Simulation summary

- RbNaTl2Cl8 (I-4): r2SCAN+rVV10 shifted to the HSE06 gap onset of direct absorption at 1 per μm 3.53 eV, computed onset above band gap 0.02 eV, onset of direct absorption at 10 per μm 3.95 eV, direct absorption at 589 nm 0.00 per μm, efficiency of an ideal solar cell 0.5 μm thick by direct absorption 1.1 %
- C13H9ClN2O2 (P2_1): r2SCAN+rVV10 shifted to the HSE06 gap onset of direct absorption at 1 per μm 2.96 eV, computed onset above band gap 0.12 eV, onset of direct absorption at 10 per μm 3.05 eV, direct absorption at 589 nm 0.00 per μm, efficiency of an ideal solar cell 0.5 μm thick by direct absorption 4.9 %
- Rb4Au2IBr (P2/m): r2SCAN+rVV10 shifted to the HSE06 gap onset of direct absorption at 1 per μm 3.47 eV, computed onset above band gap 0.08 eV, onset of direct absorption at 10 per μm 3.66 eV, direct absorption at 589 nm 0.00 per μm, efficiency of an ideal solar cell 0.5 μm thick by direct absorption 1.4 %
- CsKCaI4 (I4mm): r2SCAN+rVV10 shifted to the HSE06 gap onset of direct absorption at 1 per μm 5.04 eV, computed onset above band gap 0.40 eV, onset of direct absorption at 10 per μm 5.42 eV, direct absorption at 589 nm 0.00 per μm, efficiency of an ideal solar cell 0.5 μm thick by direct absorption 0.0 %
- Ce(H2PO2)3·H2O (P-1): r2SCAN+rVV10 shifted to the HSE06 gap onset of direct absorption at 1 per μm 6.12 eV, computed onset above band gap 1.55 eV, onset of direct absorption at 10 per μm 9.29 eV, direct absorption at 589 nm 0.00 per μm, efficiency of an ideal solar cell 0.5 μm thick by direct absorption 0.0 %
- Cs2ZnO2 (P2_1/c): r2SCAN shifted to the HSE06 gap onset of direct absorption at 1 per μm 3.31 eV, computed onset above band gap 0.18 eV, onset of direct absorption at 10 per μm 4.51 eV, direct absorption at 589 nm 0.00 per μm, efficiency of an ideal solar cell 0.5 μm thick by direct absorption 2.1 %
- C10H20N4O4S (P-1): r2SCAN+rVV10 shifted to the HSE06 gap onset of direct absorption at 1 per μm 4.55 eV, computed onset above band gap 0.01 eV, onset of direct absorption at 10 per μm 4.59 eV, direct absorption at 589 nm 0.00 per μm, efficiency of an ideal solar cell 0.5 μm thick by direct absorption 0.0 %
- C14H16N6NiO4S2 (P-1): r2SCAN+rVV10 shifted to the HSE06 gap onset of direct absorption at 1 per μm 4.10 eV, computed onset above band gap 0.11 eV, onset of direct absorption at 10 per μm 5.12 eV, direct absorption at 589 nm 0.00 per μm, efficiency of an ideal solar cell 0.5 μm thick by direct absorption 0.0 %
- KPaV2O8 (P-3m1): r2SCAN shifted to the HSE06 gap onset of direct absorption at 1 per μm 4.76 eV, computed onset above band gap 0.07 eV, onset of direct absorption at 10 per μm 4.82 eV, direct absorption at 589 nm 0.00 per μm, efficiency of an ideal solar cell 0.5 μm thick by direct absorption 0.0 %
- Gd2ZnO4 (C2/m): r2SCAN shifted to the HSE06 gap onset of direct absorption at 1 per μm 4.77 eV, computed onset above band gap 0.19 eV, onset of direct absorption at 10 per μm 6.01 eV, direct absorption at 589 nm 0.00 per μm, efficiency of an ideal solar cell 0.5 μm thick by direct absorption 0.0 %
- FrHF2 (I4/mcm): r2SCAN shifted to the HSE06 gap onset of direct absorption at 1 per μm 8.29 eV, computed onset above band gap 0.47 eV, onset of direct absorption at 10 per μm 9.28 eV, direct absorption at 589 nm 0.00 per μm, efficiency of an ideal solar cell 0.5 μm thick by direct absorption 0.0 %
- C8H17NSSi (P-1): r2SCAN+rVV10 shifted to the HSE06 gap onset of direct absorption at 1 per μm 4.00 eV, computed onset above band gap 0.12 eV, onset of direct absorption at 10 per μm 4.65 eV, direct absorption at 589 nm 0.00 per μm, efficiency of an ideal solar cell 0.5 μm thick by direct absorption 0.0 %
- ScSbO4 (Cmmm): r2SCAN shifted to the HSE06 gap onset of direct absorption at 1 per μm 4.20 eV, computed onset above band gap 0.75 eV, onset of direct absorption at 10 per μm 6.03 eV, direct absorption at 589 nm 0.00 per μm, efficiency of an ideal solar cell 0.5 μm thick by direct absorption 0.0 %
- CsMnI2Cl (P4/mmm): r2SCAN+U+rVV10 shifted to the HSE06 gap onset of direct absorption at 1 per μm 3.63 eV, computed onset above band gap 0.39 eV, onset of direct absorption at 10 per μm 4.29 eV, direct absorption at 589 nm 0.00 per μm, efficiency of an ideal solar cell 0.5 μm thick by direct absorption 0.7 %
- C11H12CuMoN2O9P2 (P-1): r2SCAN+rVV10 shifted to the HSE06 gap onset of direct absorption at 1 per μm 4.03 eV, computed onset above band gap 0.34 eV, onset of direct absorption at 10 per μm 4.38 eV, direct absorption at 589 nm 0.00 per μm, efficiency of an ideal solar cell 0.5 μm thick by direct absorption 0.1 %
- Pb2NpCl8 (C2/m): r2SCAN+rVV10 shifted to the HSE06 gap onset of direct absorption at 1 per μm 3.27 eV, computed onset above band gap 0.12 eV, onset of direct absorption at 10 per μm 4.55 eV, direct absorption at 589 nm 0.00 per μm, efficiency of an ideal solar cell 0.5 μm thick by direct absorption 1.4 %